## tetragonal Pt3Ni4Si [P4/mmm], at 9 GPa
r2SCAN meta-GGA results
calculated band-gap energy: 0.00 eV